Pt2PdIn4 (R-3m, #166) by PET-OMAD-S (machine-learned potential) -> bulk modulus B0 103 GPa
HfWRuC (P-6m2, #187), neutral interstitial H atom (H_i), supercell of 32 atoms by r2SCAN -> electronic density of states near the Fermi level (within about 0.4 eV) 0.472 states/eV per atom
TaW6 (101) surface (I4/mmm, #139), 9.4 Å thin film by PBEsol -> surface energy γ 4.23 J m⁻²
Ba2Ga7Sn (P-4m2, #115), neutral Ga interstitial (Ga_i), 30-atom supercell, referenced to the pure elements by r2SCAN (remark: doubtful: two programs disagree under PBEsol) -> ΔEf 1.98 eV
BaPdO3 (10-10) surface (P6_3mc, #186), 19.6 Å thin film by HSE06 -> E_vac − E_CBM 1.65 eV
Ge3Se4 (110) surface (C2/m, #12), 14.3 Å thin film by PBEsol -> computed bandgap energy 0.00 eV
MgCr3VS8 (R3m, #160), Ti-for-Cr substitution (Ti_Cr), 1 out of 6 by PBEsol -> net spin magnetic moment per cell 15.99 Bohr magnetons, highest spin moment of any atom 2.670 Bohr magnetons
Co5Al4Ge (P4/mmm, #123), Au-for-Co substitution (AuCo) (site 2 of 3), 1 out of 20 by PBEsol -> electronic density of states near the Fermi level (within about 0.4 eV) 0.535 states/eV per atom, spin polarization around the Fermi energy 11.04 %, net spin magnetic moment per cell 6.813 Bohr magnetons, highest spin moment of any atom 0.645 Bohr magnetons